Simulation summary

Ag3PdLa2 in Pmm2, no. 25 by r2SCAN -> R at λ = 450 nm 42 %, R at λ = 550 nm 48 %, R at λ = 633 nm 55 %, R at λ = 650 nm 58 %